Simulation summary

| Compound | Space group | System | Method | Result |
|---|---|---|---|---|
| trigonal Hg2AsBr | P3m1 | - | PBE+D3(BJ) | formation energy -0.10 eV/atom |
| trigonal CaCd2As2 | P-3m1 | on the lattice of CaCd2P2 | PBE | elastic constant C33 102.7 GPa; elastic constant C44 33.72 GPa; Poisson's ratio (Hill average) 0.292; longitudinal speed of sound in a polycrystal 4.406 km/s; transverse speed of sound in a polycrystal 2.389 km/s; elastic Debye temperature 279.9 K |